Sr₅Hg₂ (C2/c) by DFT (PBEsol) => net magnetic moment μ 0.00 μB/atom
HfTi2N3 (Immm) by DFT (r2SCAN) => net magnetic moment μ 0.00 μB/atom
RhSbS (P2₁3) by HSE06+D3 => net magnetic moment μ 0.00 μB/atom
α-Al₂O₃ by r²SCANh => net magnetic moment μ 0.00 μB/atom
Pb₃GeO₅ (P2₁) by r²SCAN+rVV10 => net magnetic moment μ 0.00 μB/atom
1T-ZrTe₂ (P3̄m1) by optB86b-vdW => net magnetic moment μ 0.00 μB/atom
Ti₅Si₃B (P6₃/mcm) by DFT (r2SCAN) => net magnetic moment μ 0.00 μB/atom
ZnAlON (Pmc2₁) by DFT (r2SCAN) => net magnetic moment μ 0.00 μB/atom
Fe₂Ti₂O₇ (P1̄) by r²SCAN+U => net magnetic moment μ 0.00 μB/atom
NiZnGa (P6₃/mmc) by DFT (r2SCAN) => net magnetic moment μ 0.00 μB/atom
GaV3O8 (Cm) by r²SCAN+U (remark: the magnetic order is undecided) => net magnetic moment μ 0.17 μB/atom
CaMn4O8 (P21/c) by hybrid DFT (HSE06) => net magnetic moment μ 0.00 μB/atom
Zn2Si2SbP3 (C2) by DFT (r2SCAN) => net magnetic moment μ 0.00 μB/atom
Nb3N2 (R-3c) by hybrid DFT (HSE06) => net magnetic moment μ 0.00 μB/atom
Ca₂CoTaO₆ (P2₁/m) by DFT (PBEsol) => net magnetic moment μ 0.00 μB/atom
TlAcO₃ (P2₁/m) by hybrid DFT (HSE06) => net magnetic moment μ 0.00 μB/atom
CaSb₄O₉ (P2/c) by hybrid DFT (HSE06) => net magnetic moment μ 0.00 μB/atom
Tl₂BeCl₄ (P2₁/m) by r²SCAN+rVV10 => net magnetic moment μ 0.00 μB/atom
Dy₅Ru₂Te₂ (Cmcm) by DFT (r2SCAN) (remark: 4f moments left out) => net magnetic moment μ 0.00 μB/atom
BaZn2(PO4)2 (P21/c) by hybrid DFT (HSE06) => net magnetic moment μ 0.00 μB/atom
Cu2Al2Se3S (C2) by hybrid DFT (HSE06) => net magnetic moment μ 0.00 μB/atom
Mn₂TiO₄ (Pnma) by r²SCAN+U => net magnetic moment μ 0.00 μB/atom; vs expt.: Mn2TiO4 (spinel, Fd-3m): saturation moment per atom 0.0643 μB
PuNiC₂ (Amm2) by DFT (r2SCAN) => net magnetic moment μ 0.00 μB/atom
Mn₃Si (Fm3̄m) by DFT (r2SCAN) => net magnetic moment μ 0.25 μB/atom
zincblende CaSe by DFT (r2SCAN) => net magnetic moment μ 0.00 μB/atom
W₂MoMn₃B₄ (Amm2) by DFT (r2SCAN) => net magnetic moment μ 0.00 μB/atom
Pr₃Pd₇As₄ (C2/m) by DFT (r2SCAN) (remark: 4f moments left out) => net magnetic moment μ 0.00 μB/atom
ilmenite-type ZnGeO₃ (R3̄) by rev-vdW-DF2 => net magnetic moment μ 0.00 μB/atom
pseudowollastonite-type SrGeO3 (C2/c) by DFT (r2SCAN) => net magnetic moment μ 0.00 μB/atom
TlAg6F12 (R-3) by DFT (r2SCAN) => net magnetic moment μ 0.16 μB/atom
Pd₅SnSe₂ (I4/mmm) by DFT (r2SCAN) => net magnetic moment μ 0.00 μB/atom
zincblende BePo (F4̄3m) by r²SCAN+rVV10 => net magnetic moment μ 0.00 μB/atom